Calculated properties

Q: What does DD-RSH-CAM give for the point defect Ir_Zn in MgSe₈Zn₇ [F4̄3m] (ordered alloy, Wyckoff position 4b, coordinated by 4 Se at an average distance of 2.47 Å)?
A: The minimum Ir–Se interatomic distance in charge state +2 is 2.37 Å, the off-centre displacement of the Ir atom at charge +2 is 0.06 Å, the minimum Ir–Se interatomic distance in charge state +1 is 2.39 Å, the off-centre displacement of the Ir atom at charge +1 is 0.05 Å, the minimum Ir–Se interatomic distance in charge state 0 is 2.49 Å and the off-centre displacement of the Ir atom at charge 0 is 0.00 Å.